Computed values

crystal & symmetry & system & functional & remark & Q at fixed vacancy concentration [eV] \\
\hline
hafnium nitride (HfN) & Fm$\bar{3}$m & vacancy-assisted aluminum migration, on the N sublattice, in a pair with one N vacancy & r²SCAN & this method missed its lab check & 2.45 \\
nickel monoaluminide (NiAl) & Pm$\bar{3}$m & vacancy-assisted tungsten migration, on the Al sublattice, in a pair with one Al vacancy & r²SCAN & this method missed its lab check & 2.32 \\
ruthenium aluminide (RuAl) & Pm$\bar{3}$m & vacancy-assisted lithium migration, on the Al sublattice, in a pair with one Al vacancy & RPBE on r2SCAN geometries & the same calculation in r2SCAN missed its lab check; a structure wasn't relaxed in its final electronic state; an upper bound; the vacancy wasn't relaxed in its final electronic state & 2.74 \\
tungsten disilicide (WSi$_2$) & I4/mmm & vacancy-assisted nickel migration, on the W sublattice, in a pair with one W vacancy & r²SCAN & this method missed its lab check; may not be converged with the cell's size; an upper bound & 6.58 \\
tantalum nitride (TaN) & P$\bar{6}$m2 & vacancy-assisted nickel migration, on the N sublattice, in a pair with one N vacancy & RPBE on r2SCAN geometries & the same calculation in r2SCAN missed its lab check; may not be converged with the cell's size & 1.85 \\
molybdenum disilicide (MoSi$_2$) & I4/mmm & vacancy-assisted germanium migration, on the Si sublattice, in a pair with one Si vacancy & optB86b-vdW on r2SCAN geometries & the same calculation in r2SCAN missed its lab check; may not be converged with the cell's size & 0.46 \\
nickel monosilicide (NiSi) & Pnma & vacancy-assisted iron migration, substitutional on the Ni site, paired with a Ni vacancy, b < a < c setting & r²SCAN & this method missed its lab check; an upper bound & 2.44 \\
pentatitanium trisilicide (Ti$_5$Si$_3$) & P6$_3$/mcm & vacancy-assisted aluminum migration, on the Ti sublattice, in a pair with one Ti vacancy & PBEsol on r2SCAN geometries & the same calculation in r2SCAN missed its lab check & 2.40 \\